Task: estimate the r²SCAN+rVV10 result for cubic NRa₃Sb (Pm-3m, #221).
Answer: density 7.46 g/cm³, energy above competing phases 93 meV/atom, cohesive energy 3.36 eV/atom and states at Fermi level 0.09 per eV per atom

Task: estimate the r2SCAN result for β-AlGaO₃.
Answer: density 4.88 g/cm³, energy above competing phases 5 meV/atom and cohesive energy 5.66 eV/atom

Q: What does r²SCAN+rVV10 give for CsLi4Pb2Cl13 (P1)?
A: The density is 3.50 g/cm³ and the cohesive energy is 3.08 eV/atom.

Task: estimate the r²SCAN+rVV10 result for rhombohedral ordered LaSb₀.₅P₀.₅ (R-3m, #166).
Answer: density 5.76 g/cm³, energy above competing phases 30 meV/atom, cohesive energy 5.34 eV/atom and states at Fermi level 0.08 per eV per atom

Task: estimate the r2SCAN result for hexagonal B₄InIr₃ (P6₃/m, #176).
Answer: density 13.74 g/cm³, energy above competing phases 216 meV/atom, cohesive energy 6.07 eV/atom and states at Fermi level 0.09 per eV per atom

Task: estimate the PBE result for La2Tl (I4/mmm).
Answer: density 8.41 g/cm³, energy above competing phases 54 meV/atom, cohesive energy 3.75 eV/atom and states at Fermi level 1.58 per eV per atom

Q: What does r2SCAN give for monoclinic CFe₂La₂Si₂ (C2/m, #12)?
A: The density is 5.92 g/cm³, the energy above competing phases is -18 meV/atom, the cohesive energy is 5.39 eV/atom and the states at Fermi level is 0.23 per eV per atom.

Q: What does r2SCAN give for monoclinic AlMg₃P₃ (P2/m, #10)?
A: The density is 2.12 g/cm³ and the cohesive energy is 3.45 eV/atom.

Task: estimate the PBEsol result for tetragonal neodymium vanadate.
Answer: density 5.00 g/cm³

Task: estimate the r2SCAN result for BaSr2S3 (I4/mmm).
Answer: density 3.83 g/cm³, energy above competing phases 27 meV/atom and cohesive energy 4.84 eV/atom

Task: estimate the r²SCAN+rVV10 result for hexagonal NaNbO₂ (P6₃/mmc, #194).
Answer: density 5.70 g/cm³, energy above competing phases -103 meV/atom and cohesive energy 5.91 eV/atom

Task: estimate the r2SCAN result for hexagonal PRhTh (P-6m2, #187).
Answer: density 10.27 g/cm³, energy above competing phases 7 meV/atom, cohesive energy 6.37 eV/atom and states at Fermi level 0.31 per eV per atom